Calculated properties

Within HSE06 (relaxed in HSE06), one added water molecule (whole or as two hydroxyls) in amorphous InGaZnO4 of low density (5.24 g/cm³) (at a site beside a void where it rests at charge 0 as two hydroxyls, with O bonded to Zn at 1.99 Å, Zn at 2.04 Å, In at 2.25 Å, and O bonded to Zn at 2.02 Å, In at 2.18 Å) (remark: a learned potential made the glass; not checked against measurements, and a related check on crystals missed; one site in one model) is found to have a dissociation energy ΔE_diss (intact molecule → two hydroxyls) of -0.06 eV.